Calculated properties

According to r²SCAN, Au at the Pd position (12-fold site) in YPd5Si (P4/mmm) (substituted fraction x = 1/20) has a density of states within about 0.4 eV of the Fermi energy of 0.186 states/eV per atom.
According to HSE06, La2WMoC3 (Cm) has a density of states within about 0.4 eV of the Fermi energy of 0.328 states/eV per atom.
At the HSE06 level, a neutral Sb-on-S antisite in Sc4Sb2PS (P2/m) (32-atom supercell) shows a density of states within about 0.4 eV of the Fermi energy of 0.232 states/eV per atom.
At the r²SCAN+SOC level, a neutral Al vacancy (next to 4 Al, 2 Ir and 8 Sc) in Sc4IrAl3 (Pmmm) (32-atom cell) shows a density of states within about 0.4 eV of the Fermi energy of 0.418 states/eV per atom.
According to r²SCAN, Cl substituting for O in Sc2Ti2Sn2O (I4/mmm) (1 in 5) has a density of states within about 0.4 eV of the Fermi energy of 0.812 states/eV per atom.
According to r²SCAN, Li substituting for Zn in MgZnSn (Cmc21) (1 in 8) has a density of states within about 0.4 eV of the Fermi energy of 0.207 states/eV per atom.
According to HSE06, Zn at the Ni position in TiNiGe (P-62m) (dopant: Zn, 11.1%) (remark: doubtful: the average over energy may be far from the value at the Fermi level itself, and can even change the other way) has a density of states within about 0.4 eV of the Fermi energy of 0.356 states/eV per atom.
At the GGA-PBEsol level, a neutral Mg-on-In antisite (4-fold site) in MgSnIn4Se8 (R3m) (28-atom supercell) shows a density of states within about 0.4 eV of the Fermi energy of 0.202 states/eV per atom.
At the r²SCAN level, Sn at the Bi position (site 2 of 2) in IrBi2O6 (Pc) (dopant: Sn, 12.5%) (remark: doubtful: the cells may differ in a second way, such as a distortion that only some of them made, so their differences needn't come from the stated change) shows a density of states within about 0.4 eV of the Fermi energy of 0.495 states/eV per atom.
According to r²SCAN, a neutral missing W atom (next to 8 Mo) in W3Mo4 (I4/mmm) (35-atom supercell) has a density of states within about 0.4 eV of the Fermi energy of 0.534 states/eV per atom.
At the GGA-PBEsol level, Si at the Ga position (4-fold site) in SrFeGa4 (Pmma) (substituted fraction x = 1/16) shows a density of states within about 0.4 eV of the Fermi energy of 0.591 states/eV per atom, a spin polarization ratio near the Fermi energy of -12.40 % and a maximum spin magnetic moment on a single atom of 0.577 Bohr magnetons.
According to LDA, CaF2-type CoSi2 has a density of states within about 0.4 eV of the Fermi energy of 0.310 states/eV per atom, an isotropic shear modulus μ (Hill approximation) of 84.92 GPa, a Hill Young's modulus EH of 223.4 GPa, an elastic modulus C11 of 285.5 GPa, an elastic modulus C12 of 160.0 GPa and an elastic modulus C44 of 104.0 GPa. Experimentally, it has a Young's modulus of 160 GPa, a C11 of 225 GPa (single crystal, 298 K, ultrasonic), a C12 of 138 GPa (single crystal, 298 K, ultrasonic) and a C44 of 84 GPa (single crystal, 298 K, ultrasonic).
According to GGA-PBEsol, Zr substituting for Hf (6-fold site) in Hf3Ni4Si4 (Immm) (1 in 9) has a density of states within about 0.4 eV of the Fermi energy of 0.376 states/eV per atom.
According to r²SCAN, Hf2PdSb3 (P-4m2) has a density of states within about 0.4 eV of the Fermi energy of 0.473 states/eV per atom.
According to GGA-PBEsol, Ag7In6 (R-3m) (remark: doubtful) has a density of states within about 0.4 eV of the Fermi energy of 0.333 states/eV per atom.
According to r²SCAN, Zr5Sn3S (P63/mcm) has a density of states within about 0.4 eV of the Fermi energy of 0.465 states/eV per atom.
According to HSE06, Mg5NiRh5P (P1) (two widely spaced dopants) has a density of states within about 0.4 eV of the Fermi energy of 0.222 states/eV per atom.
According to OFR2, Pt substituting for Ni in Ti3Ni (Imm2) (1 in 9) has a density of states within about 0.4 eV of the Fermi energy of 1.163 states/eV per atom.
According to r²SCAN, Co substituting for Pt in PtNiAl3 (P3m1) (1 in 6) has a density of states within about 0.4 eV of the Fermi energy of 0.247 states/eV per atom.
According to r²SCAN+SOC, Sc3PdCu8 (P3m1) has a density of states within about 0.4 eV of the Fermi energy of 0.575 states/eV per atom.
At the GGA-PBEsol level, BaSr3Zn2 (C2/m) shows a density of states within about 0.4 eV of the Fermi energy of 1.246 states/eV per atom.
At the GGA-PBEsol level, a neutral Hf-on-Al antisite (site 1 of 4) in Hf3WAl8 (Cm) (36-atom supercell) shows a density of states within about 0.4 eV of the Fermi energy of 0.499 states/eV per atom.
At the HSE06 level, Y5BSe4 (I4/m) shows a density of states within about 0.4 eV of the Fermi energy of 0.285 states/eV per atom.
At the HSE06 level, Sc3Cu (Immm) shows a density of states within about 0.4 eV of the Fermi energy of 0.796 states/eV per atom.
At the HSE06 level, Sc8PdCu2 (C2/m) shows a density of states within about 0.4 eV of the Fermi energy of 0.609 states/eV per atom.
According to LDA, a neutral P interstitial in YZrP2 (R-3m) (28-atom supercell) has a density of states within about 0.4 eV of the Fermi energy of 0.371 states/eV per atom.
According to OFR2, a neutral missing S atom in Sc4SeS3 (Pm-3m) (32-atom supercell) has a density of states within about 0.4 eV of the Fermi energy of 0.581 states/eV per atom.
At the r²SCAN+D3(BJ)+SOC level, a neutral Al vacancy in Pt3AgCu2Al2 (Pmmm) (32-atom cell) shows a density of states within about 0.4 eV of the Fermi energy of 0.242 states/eV per atom.
According to r²SCAN+D3(BJ), Se at the S position (site 3 of 4) in TaNb2WS8 (P-6m2) (substituted fraction x = 1/32) (remark: doubtful: the cells may differ in a second way, such as a distortion that only some of them made, so their differences needn't come from the stated change) has a density of states within about 0.4 eV of the Fermi energy of 0.478 states/eV per atom.
According to v2-sregTM, Sn substituting for Ga in Ca2InGaN2 (P4mm) (1 in 4) (remark: doubtful) has a density of states within about 0.4 eV of the Fermi energy of 0.111 states/eV per atom.
At the LDA level, a neutral Ga-on-P antisite in Ca4GaP (P4/mmm) (24-atom supercell) shows a density of states within about 0.4 eV of the Fermi energy of 0.585 states/eV per atom.
According to HSEsol, W at the Al position (6-fold site) in δ-Pd2Al3 (P-3m1) (substituted fraction x = 1/18) has a density of states within about 0.4 eV of the Fermi energy of 0.280 states/eV per atom.